Simulation summary

crystal  symmetry  functional  volume [Å³ per atom]
Al₂CS  I4̄2d, #122  r²SCAN  15.2